With PW91, we obtain for Al3PAs2 (Imm2) a harmonic mean of the directional hole effective masses of 0.281 m_e.